At the PET-OMat-S (machine-learned potential) level, Mn on the Sc site in LaScAl₂ in #225 (substitution level 1/8) shows an energy of substitution of 1.4 eV. According to r2SCAN+D3(BJ), a neutral W vacancy (next to 4 S and 2 Se) in TaW₃S₇Se in #6 (24 atoms per supercell, pure elements as reference) has a ΔEf of 5.6 eV. At the HSE06 level, the (110) surface of Zr3Fe2Ir in P4/mmm (6.8 Å film) (remark: doubtful: it includes the strain energy of another functional's geometry) shows a surface energy γ of 1.5 J m-2. At the GGA-PBEsol level, the (100) surface of SrIr2In2 in P4/nmm (9.0 Å film) shows a workfunction of 4.0 eV.